Simulation summary

H2 adsorbed on (10-15)-oriented Ru precovered with ethylbenzene at 2.4 × 10¹⁴ molecules/cm², 1.69 nm² cell, PhEt: ethylbenzene; r2SCAN+rVV10//rev-vdW-DF2 (remark: the same calculation in rev-vdW-DF2 missed its lab check on clean surfaces; an adsorbed state may be short-lived; it may split as it lands); ΔE_ads (negative for stable adsorption): -0.07 eV
N2 adsorbed on Ir(111) precovered with 2.5 Me-amd per nm², 1.61 nm² cell, Me-amd: N,N'-dimethylacetamidinate; RPBE//rev-vdW-DF2 (remark: the same calculation in rev-vdW-DF2 missed its lab check on clean surfaces); ΔE_ads (negative for stable adsorption): -0.13 eV
chd adsorbed on Rh(111) precovered with 1.9 (EtCp) per nm², 1.57 nm² cell, chd: 1,3-cyclohexadiene; optB88-vdW//rev-vdW-DF2 (remark: the same calculation in rev-vdW-DF2 missed its lab check on clean surfaces); ΔE_ads (negative for stable adsorption): -2.02 eV
HCHO on Mo(110) in the presence of preadsorbed Cp (2.3 × 10¹⁴ cm⁻²), 1.75 nm² cell; rev-vdW-DF2 (remark: this method missed its lab check on clean surfaces); ΔE_ads (negative for stable adsorption): -2.35 eV